Calculated properties

PBEsol predicts that Sb on Cu's site at the 1/2⟨110⟩ 60° dislocation in Cu in Fm-3m (Burgers vector 1/2⟨110⟩, line along ⟨110⟩, glide plane (111), one defect per 7.6 Å of line) has a d<sub>NN</sub>(Sb) in the bulk of 2.58 Å and a Löwdin partial charge of Sb in bulk material of -0.73 e.